Compound  Space group  Case  Method  Remark  Result
hexagonal ordered Si0.5Sn0.5  P-6m2  (0001) biaxial strain, ε∥ = -2.4%, ε⊥ = 0  PBEsol  -  strain energy per atom 16.43 meV/atom; mean in-plane stress σ∥ (positive = tensile) -4.206 GPa
trigonal AgAlS2 (silver aluminum disulfide)  P3m1  uniaxial [0001] strain of +1.5%, laterally clamped  PBEsol  -  strain energy per atom 2.350 meV/atom; σ (uniaxial, tension positive) 2.830 GPa
antifluorite dipotassium telluride  -  -2% (001) biaxial strain  PET-MAD-S 1.6 (machine-learned potential)  -  strain energy per atom 3.248 meV/atom; mean in-plane stress σ∥ (positive = tensile) -0.575 GPa
cubic Ge1 Hf1 Ni1  F-43m  -2.4% (001) biaxial strain  PET-OMat-S (machine-learned potential)  -  strain energy per atom 17.90 meV/atom; mean in-plane stress σ∥ (positive = tensile) -7.404 GPa
tetragonal As2 B1 Ga1  P-4m2  (001) biaxial strain, ε∥ = +2%, ε⊥ = 0  PBE  -  strain energy per atom 8.821 meV/atom; mean in-plane stress σ∥ (positive = tensile) 3.694 GPa
zinc-blende boron monophosphide  F-43m  uniaxial strain ∥ [110]: -1%  PBEsol+D3(BJ)  -  strain energy per atom 1.477 meV/atom; σ (uniaxial, tension positive) -4.041 GPa
3C-carborundum  -  uniaxial [001] strain of -3%, laterally clamped  Tersoff (force field)  -  strain energy per atom 11.44 meV/atom; σ (uniaxial, tension positive) -11.93 GPa
GaBP2  R3m  +1% biaxial strain in the (0001) plane  PET-MAD-S 1.6+D3(BJ) (machine-learned potential)  -  strain energy per atom 2.275 meV/atom; mean in-plane stress σ∥ (positive = tensile) 2.351 GPa
Si2GeSn  P-4m2  -2% biaxial strain in the (001) plane  LDA  -  strain energy per atom 7.866 meV/atom; mean in-plane stress σ∥ (positive = tensile) -2.732 GPa
GaAl3N4  I-42m  -4.5% biaxial strain in the (100) plane  PBE  -  strain energy per atom 42.26 meV/atom; mean in-plane stress σ∥ (positive = tensile) -14.60 GPa
trigonal Ge5 Si1  P3m1  +1.5% (11-20) biaxial strain  GFN1-xTB (tight binding)  -  strain energy per atom 4.425 meV/atom; mean in-plane stress σ∥ (positive = tensile) 1.902 GPa
alpha-lithia  -  +0.75% [001]/[110] shear strain  PBEsol  -  strain energy per atom 0.083 meV/atom; shear stress τ 0.440 GPa
B3 aluminium antimonide  -  (001) biaxial strain, ε∥ = +1.5%, ε⊥ = 0  PET-OMat-S (machine-learned potential)  -  strain energy per atom 4.467 meV/atom; mean in-plane stress σ∥ (positive = tensile) 1.527 GPa
Cu3Au-type PtCu3  -  (111) biaxial strain, ε∥ = +1.5%, ε⊥ = 0  PBEsol  doubtful  strain energy per atom 7.342 meV/atom
AuGa2  Fm-3m  -1.5% biaxial strain in the (001) plane  r2SCAN  doubtful  strain energy per atom 2.076 meV/atom
hcp rhenium  P63/mmc  -1.2% (0001) biaxial strain  EAM (force field)  -  strain energy per atom 10.12 meV/atom; mean in-plane stress σ∥ (positive = tensile) -9.320 GPa
wurtzite CdS  P63mc  +1.5% biaxial strain in the (0001) plane  PBEsol  -  strain energy per atom 2.893 meV/atom; mean in-plane stress σ∥ (positive = tensile) 1.401 GPa
trigonal B1 Ga1 N1 P1  P3m1  +3% (0001) biaxial strain  CHGNet 0.3.0 (machine-learned potential)  -  strain energy per atom 12.42 meV/atom; mean in-plane stress σ∥ (positive = tensile) 4.875 GPa
zinc-blende CdTe  F-43m  -2.4% biaxial strain in the (001) plane  Stillinger-Weber (force field)  -  strain energy per atom 8.013 meV/atom; mean in-plane stress σ∥ (positive = tensile) -1.607 GPa
cubic boron monoarsenide  F-43m  uniaxial strain ∥ [110]: -0.75%  PBEsol  -  strain energy per atom 0.759 meV/atom; σ (uniaxial, tension positive) -2.332 GPa
TiSiO4  I-4m2  +2.4% uniaxial strain along [110]  r2SCAN  -  strain energy per atom 4.274 meV/atom; σ (uniaxial, tension positive) 5.884 GPa
hcp magnesium metal  -  (0001) biaxial strain, ε∥ = +3%, ε⊥ = 0  PBEsol  doubtful  strain energy per atom 10.69 meV/atom
niningerite (magnesium sulphide)  -  uniaxial [110] strain of +3%, laterally clamped  PBE  -  strain energy per atom 6.736 meV/atom; σ (uniaxial, tension positive) 3.955 GPa
B1 lead(II) selenide  -  -0.8% (001) biaxial strain  TPSS  -  strain energy per atom 1.703 meV/atom; mean in-plane stress σ∥ (positive = tensile) -1.191 GPa
trigonal MgGeN2 (magnesium germanium nitride)  P3m1  (0001) biaxial strain, ε∥ = +1.6%, ε⊥ = 0  PBEsol  -  strain energy per atom 6.160 meV/atom; mean in-plane stress σ∥ (positive = tensile) 5.137 GPa
wurtzite zinc(II) oxide  P63mc  -1% (0001) biaxial strain  PET-OMAD-S (machine-learned potential)  -  strain energy per atom 1.547 meV/atom; mean in-plane stress σ∥ (positive = tensile) -2.087 GPa
hexagonal close-packed titanium  -  -0.8% (0001) biaxial strain  MEAM (force field)  -  strain energy per atom 1.382 meV/atom; mean in-plane stress σ∥ (positive = tensile) -1.597 GPa
AlB2-type MgB2  P6/mmm  -0.5% uniaxial strain along [11-20]  PET-OMat-S (machine-learned potential)  -  strain energy per atom 0.342 meV/atom; σ (uniaxial, tension positive) -2.181 GPa
2H-SnS2  P-3m1  +1.5% biaxial strain in the (0001) plane, other dimensions held  r²SCAN+rVV10  -  strain energy per atom 5.381 meV/atom; mean in-plane stress σ∥ (positive = tensile) 2.440 GPa
B2 SrCd  -  +1.12% [001]/[110] shear strain  SevenNet-0 (machine-learned potential)  -  strain energy per atom 0.150 meV/atom; shear stress τ 0.126 GPa
half-Heusler YNiSb  -  (001) biaxial strain, ε∥ = +3.6%, ε⊥ = 0  PET-OMAD-S (machine-learned potential)  -  strain energy per atom 36.31 meV/atom; mean in-plane stress σ∥ (positive = tensile) 7.221 GPa
hexagonal diamond elemental silicon  -  +1.5% [1-100]/[11-20] shear strain  PBEsol  -  strain energy per atom 0.922 meV/atom; shear stress τ 0.987 GPa